hydroxylated (-111) face of monoclinic-phase HfO2 bearing 2.3 terminal and 2.3 bridging OH groups per square nanometer, C atom (bonded to 2 H, C and Zn) of intact adsorbed ZnEt2, adsorbate coverage of 0.76 per nm² / PBEsol ΔSCF on r²SCAN+rVV10 geometries (remark: its lab check passed, but had no case like this) / BE(C 1s) relative to E_vac of the surface prior to adsorption (single-line experimental calibration): 288.49 eV
gaseous WOF4(NHMe2)⁻, doublet, anion of: (dimethylamine)tetrafluorooxotungsten / ωB97X-D3(BJ) / zero-point vibrational energy: 2.918 eV
bare TiN(100), reaction MoCl5 → MoCl4* + Cl* at a full inhibitor layer of CF3COOH (bound by CF3COOH → C2O2F3* + ½ H2; 5.6 per nm²), less one molecule per cell,, 1.78 nm² cell, gas at 10 Pa / transition-state theory on r²SCAN+rVV10 (remark: not checked against measurements; the product can fall back, so it assumes a further step that takes 1 s; with estimated vibrations) / log10 of the site-normalized net reaction rate in s⁻¹ at 250 °C, with competing channels neglected: 1.3 / log10 of the site-normalized net reaction rate in s⁻¹ at 400 °C, with competing channels neglected: -2.3 / log10 of the site-normalized net reaction rate in s⁻¹ at 550 °C, with competing channels neglected: -4.6
amorphous phase of In-Ga-Zn-O with 2:1:3 cation stoichiometry, Zn atom (bonded to 4 O; 3.52 Å from the defect) at an O vacancy (charge +2; the missing O was bonded to 1 In, 1 Ga and 2 Zn; nearest metals Zn at 2.1 Å, Zn at 2.2 Å, In at 2.4 Å, Ga at 2.5 Å and In at 3.0 Å) / DFT-r2SCAN (remark: such values missed their lab check; a learned potential made the glass) / ⁶⁷Zn NMR quadrupolar coupling parameter C_Q: -5.2 MHz / asymmetry parameter of the nuclear quadrupole interaction: 0.62
reactant complex of the gas-phase ligand exchange WH2Cp2 + Al(CH3)2Cl → WHCp2Cl + AlH(CH3)2, S = 0 / ωB97M-V//ωB97X-D3(BJ) (remark: not checked against measurements) / relative enthalpy ΔH at 298 K (isolated reactants taken as zero): -90.2 kJ mol⁻¹
a-SiO2 surface, OH coverage 4.1 nm⁻², etch step (*O)2Si(OH)2 + H2O(g) → (*O)Si(OH)3 + *OH (H2O breaking the Si-O back bond, with a neighbouring group of the surface as the proton's relay), starting geometry around one Si atom: Si-O bonds of 1.60, 1.63, 1.64 and 1.64 Å, in a cell of 1.45 nm² / rev-vdW-DF2//r²SCAN+rVV10 (remark: not checked against measurements; one patch of a glass that a learned potential made; one site of one small amorphous model; the surface is metastable, as it has a lower form) / reactant adsorption energy before reaction (negative means binding): -0.64 eV / energy of the product relative to the separated reactants: -0.14 eV / reaction energy ΔE = E(product) − E(separated reactants), most favorable site found: -0.49 eV
bare Si(100), with buckled dimers (p(2×2)), O atom (bonded to C) of intact adsorbed CO, coverage 0.85 per nm² / PBEsol ΔSCF on r²SCAN+rVV10 geometries (remark: not checked against measurements; less sure, as electrons probably drifted into a level that the hole pulls down) / O 1s CLS vs. C-bonded O in gas-phase CO: -4.37 eV
gaseous Si(CH2tBu)Cl3, name: trichloro(neopentyl)silane / PBE0-D3(BJ)//ωB97X-D3(BJ) (remark: this method's mean absolute error is over its lab check's limit) / AEA: 0.39 eV
gas-phase reaction PdI2 → PdI + I / a collision-limit estimate on ωB97M-V//PBE0-D3(BJ) (remark: not checked against measurements; unsure, as CCSD(T) disagrees) / log10 of the upper limit to the high-pressure-limit rate constant (s⁻¹) at 200 °C: 0.5 / log10 of the upper limit to the high-pressure-limit rate constant (s⁻¹) at 300 °C: 3.2 / log10 of the upper limit to the high-pressure-limit rate constant (s⁻¹) at 400 °C: 5.0
cubic Ag (#225), substitutional Sb dopant (Sb(Ag)) / r²SCAN + defect scattering theory / specific residual resistivity (dilute limit): 7.15 μΩ cm per at.%
amorphous InGaO_x (In/Ga = 3/1), O atom (bonded to 2 In and 1 Ga; 2.46 Å from the defect) at interstitial H (charge -1; as H on metal; nearest metals In at 1.8 Å, In at 2.0 Å, Ga at 2.4 Å, In at 2.9 Å and In at 3.5 Å) / DFT-r2SCAN (remark: such values missed their lab check; a learned potential made the glass; usually not the lowest form at this charge; includes a lasting rearrangement of the glass) / electric quadrupole coupling constant C_Q of the O-17 nucleus: 5.01 MHz / asymmetry parameter of the nuclear quadrupole interaction: 0.26
transition state for the gas-phase protolysis reaction Al(C2H5)3 + HCl → Al(C2H5)2Cl + C2H6, singlet pathway / ωB97X-D3(BJ) / breaking aluminum–carbon bond distance: 2.04 Å / Al-C Mayer bond order (breaking bond): 0.84 / breaking hydrogen–chlorine bond distance: 1.39 Å / H-Cl Mayer bond order (breaking bond): 0.69 / Al-Cl distance (forming bond): 2.54 Å / BO_Mayer(Al–Cl) of the forming bond: 0.39
amorphous Si3N4 with 4.3 NH2 and 4.3 NH per nm², full inhibitor layer of 2,2,6,6-tetramethyl-3,5-heptanedione (enol) (bound by Hthd + NH2* → C11H19O2* + NH3), 1.16 nm² cell, 1.7 molecules per nm² / HSE06-D3(BJ)//r²SCAN+rVV10 (remark: r2SCAN+rVV10 missed its lab check on layers' densities and losses; one patch of a glass that a learned potential made; the slab has a lower form; this layer may not form) / mean energy of reaction per molecule: -0.54 eV / energy change on re-adsorption of the most loosely bound inhibitor molecule: -0.67 eV
monoclinic InGaZnO4 (#10), S incorporated on the O sublattice (S(O)), cation-ordered structure, O site coordinated by 1 Ga + 3 In, average distance 2.15 Å, total magnetic moment 1 μB for q = +1 and 0 μB for q = 0, metastable configuration for q = +1 / DD-r²SCAN (remark: one charge is never the lowest (negative U); the carrier changes its orbital on the way; from an extrapolated curve; such barriers missed their lab check, and real ones can be far lower) / hole capture barrier Eb (classical, CCD, initial charge state q = 0): 0.01 eV
gas-phase dissociative ionization e⁻ + OiPr → MeCHO⁺ + CH3 + 2 e⁻, parent molecule: isopropoxyl radical / PBE0-D3(BJ)//ωB97X-D3(BJ) (remark: not checked against measurements) / Eth (thermochemical, 0 K): 10.37 eV
elementary step CH3N(CH3)CH2C(CH2)O* → CH3N(CH3)CHC(CH2)O* + H* on the Ni-terminated (100) surface of δ-Ni2Si (axes b < a < c) / harmonic transition-state theory on RPBE//rev-vdW-DF2 / log10 of the forward rate constant in s⁻¹ at 200 °C: 6.9 / log10 of the forward rate constant in s⁻¹ at 300 °C: 8.3 / log10 of the forward rate constant in s⁻¹ at 400 °C: 9.3 / 300 °C reverse rate constant per site at unit coverages, log10(k/s⁻¹): 9.9